Crystal  System  Method  Result  expt.
L11 PtPd  -  DFT (PBEsol)  density of states within about 0.2 eV of the Fermi level 1.946 states/eV per atom; mean Fermi velocity 3.330 10⁵ m/s  -
fluorite-type AuAl2  fixed AuGa2 cell  r2SCAN+D3(BJ)  calculated band gap 0.0 eV  unstrained AuAl2 (Fm-3m): band gap = 0 eV (a metal, no gap)